Calculated properties

formula; space group; case; functional; calculated lowest direct bandgap [eV]
CdZn3Se2Te2; Cm; (010) surface, 6.3 Å film; hybrid DFT (HSE06); 2.792